According to r²SCAN+U, Sr2NiRhO6 (R-3, no. 148) has a V/N of 12.0 Å^3/atom.
According to r²SCAN0, Rb2SnF6 (P-3m1) has a V/N of 16.6 Å^3/atom.
According to r²SCAN, Na3Mn(CO3)As (P21, no. 4) has a V/N of 15.4 Å^3/atom.
At the r²SCAN level, PmIr2P2 (P4/nmm, no. 129) shows a V/N of 16.4 Å^3/atom.